triclinic C10H18O4Sn2 in No. 2, (01-1) slab, outermost layer H, subsurface 2 H (out of 3 H), C, half a layer of H, Sn, HC, H (out of 3 H), C, H, 2 H and H; r²SCAN+rVV10; surface relaxation Δz of the outer H atoms (relative to the slab center, outward positive) 0.35 Å
orthorhombic tin monoxide in No. 64, (111) slab, outermost layer SnO, subsurface O; r²SCAN+rVV10; surface relaxation Δz of the outer O atoms (relative to the slab center, outward positive) -0.17 Å; surface relaxation Δz of the outer Sn atoms (relative to the slab center, outward positive) -0.06 Å
rhombohedral tantalum disulfide in No. 166, (0001) slab, outermost layer S, subsurface Ta; r²SCAN+rVV10; surface relaxation Δz of the outer S atoms (relative to the slab center, outward positive) 0.03 Å
tetragonal Ca2YW2O12As in No. 88, (116) slab, outermost layer O, subsurface O, O and O; r2SCAN meta-GGA; surface relaxation Δz of the outer O atoms (relative to the slab center, outward positive) -0.01 Å
Ni4B3 in C2/c, (11-1) surface, ending in Ni over 2 Ni; r2SCAN meta-GGA; surface relaxation Δz of the outer Ni atoms (relative to the slab center, outward positive) -0.09 Å
triclinic C8H7NdO9 in No. 2, (011) slab, outermost layer H, subsurface half a layer of H and O; r²SCAN+rVV10; surface relaxation Δz of the outer H atoms (relative to the slab center, outward positive) 0.91 Å
rhombohedral ZrAg6F12 in No. 148, (11-20) slab, outermost layer AgF, subsurface F; r2SCAN meta-GGA; surface relaxation Δz of the outer F atoms (relative to the slab center, outward positive) -0.72 Å; surface relaxation Δz of the outer Ag atoms (relative to the slab center, outward positive) -1.06 Å
orthorhombic V2B3 in No. 63, (010) slab, outermost layer V, subsurface B; r2SCAN meta-GGA; surface relaxation Δz of the outer V atoms (relative to the slab center, outward positive) -0.07 Å
half-Heusler BiNiTm, (100) slab, outermost layer half a layer of Ni, subsurface TmBi; r2SCAN meta-GGA; surface relaxation Δz of the outer Ni atoms (relative to the slab center, outward positive) -0.45 Å
cubic TiS2 in Fd-3m, (111) surface, ending in half a plane of Ti over 4 S; r2SCAN meta-GGA; surface relaxation Δz of the outer Ti atoms (relative to the slab center, outward positive) -0.47 Å
cubic double perovskite strontium magnesium tungstate, (110) slab, outermost layer 2 O, subsurface Sr2MgWO2; r2SCAN meta-GGA; surface relaxation Δz of the outer O atoms (relative to the slab center, outward positive) -0.09 Å
K2PO3F in Pnma, (101) surface, ending in F over F; r2SCAN meta-GGA; surface relaxation Δz of the outer F atoms (relative to the slab center, outward positive) -0.08 Å
monoclinic Bi2O6S in No. 15, (20-1) slab, outermost layer O, subsurface 2 O; r2SCAN meta-GGA; surface relaxation Δz of the outer O atoms (relative to the slab center, outward positive) -0.19 Å
orthorhombic AgCaPO4 in No. 63, (010) slab, outermost layer half a layer of O, subsurface Ag; r2SCAN meta-GGA; surface relaxation Δz of the outer O atoms (relative to the slab center, outward positive) -0.20 Å
Ga2GeSe in I-42d, (110) surface, ending in Ga over GeSe; r2SCAN meta-GGA; surface relaxation Δz of the outer Ga atoms (relative to the slab center, outward positive) -0.51 Å
trigonal Bi2Mg2Yb in No. 164, (11-21) slab, outermost layer Mg, subsurface Bi; r²SCAN+rVV10; surface relaxation Δz of the outer Mg atoms (relative to the slab center, outward positive) -0.93 Å
trigonal GaInAg2O4 in No. 164, (01-11) slab, outermost layer half a layer of Ga, subsurface O; r2SCAN meta-GGA; surface relaxation Δz of the outer Ga atoms (relative to the slab center, outward positive) -0.97 Å
cubic GaCuIrNi in No. 216, (100) slab, outermost layer half a layer of CuGa, subsurface NiIr; r2SCAN meta-GGA; surface relaxation Δz of the outer Cu atoms (relative to the slab center, outward positive) -0.14 Å; surface relaxation Δz of the outer Ga atoms (relative to the slab center, outward positive) -0.30 Å
monoclinic NaSbS2 in C2/c, (110) surface, ending in Na over S; r2SCAN meta-GGA; surface relaxation Δz of the outer Na atoms (relative to the slab center, outward positive) -0.29 Å
orthorhombic TiSmO3, (010) slab, outermost layer half a layer of SmO, subsurface O; r²SCAN+U; surface relaxation Δz of the outer Sm atoms (relative to the slab center, outward positive) -0.31 Å; surface relaxation Δz of the outer O atoms (relative to the slab center, outward positive) -0.11 Å
Ca2Pt2Ga3Sn in Cm, (010) surface, ending in Ca2Pt2Ga3Sn over Ca2Pt2Ga3Sn; r2SCAN meta-GGA; surface relaxation Δz of the outer Ca atoms (relative to the slab center, outward positive) 0.04 Å; surface relaxation Δz of the outer Pt atoms (relative to the slab center, outward positive) -0.15 Å; surface relaxation Δz of the outer Ga atoms (relative to the slab center, outward positive) 0.01 Å; surface relaxation Δz of the outer Sn atoms (relative to the slab center, outward positive) 0.24 Å
monoclinic CuBiO2 in No. 11, (010) slab, outermost layer CuBiO2, subsurface CuBiO2; r²SCAN+rVV10; surface relaxation Δz of the outer Bi atoms (relative to the slab center, outward positive) -0.13 Å; surface relaxation Δz of the outer Cu atoms (relative to the slab center, outward positive) -0.19 Å
La2ZnIrO6 in P21/c, (010) surface, ending in half a plane of O over half a plane of O, La, O, ZnIr, O, La, 2 O, 2 O and La; r2SCAN meta-GGA; surface relaxation Δz of the outer O atoms (relative to the slab center, outward positive) -0.15 Å
CaFe2As2 in I4/mmm, (001) surface, ending in half a plane of Ca over As; r2SCAN meta-GGA; surface relaxation Δz of the outer Ca atoms (relative to the slab center, outward positive) -0.64 Å